Computed values

formula  symmetry  theory  L* value  CIELAB red-green coordinate a*  colour coordinate b*  chroma (C*_ab)
Au2ZnAl2  Pmmn  r²SCAN  82  -2  4  4
Pd8P2S  C2/m  r²SCAN  74  3  1  3
Ag8PdCa3  R3m  r²SCAN  86  1  6  6
AlTi6As2  P-62m  r²SCAN  74  12  -2  12